First-principles data

Within PBEsol at r2SCAN's lattice, a Be_Al-V_N pair in AlN (charge state +2, Cs symmetry) is found to have a ⟨d(Be–N)⟩ (defect Be, 3 neighbors, 72-site cell, 1 k-point) of 1.698 Å.